Simulation summary

DFT (r2SCAN) run on amorphous InGaZnO4 (cooled at 3 K/ps), Ga atom (bonded to 4 O; 3.90 Å from the defect) at interstitial H (charge -1; as a hydroxyl; nearest metals Zn at 2.5 Å, Zn at 2.6 Å, Ga at 2.7 Å, Zn at 2.8 Å and Ga at 3.2 Å) (remark: such values missed their lab check; a learned potential made the glass; metals trap two of the electrons, and in HSE06 such forms are almost never as stable as charge +1; includes a lasting rearrangement of the glass) finished: quadrupole coupling C_Q of ⁷¹Ga = 16.1 MHz, field-gradient asymmetry η = 0.64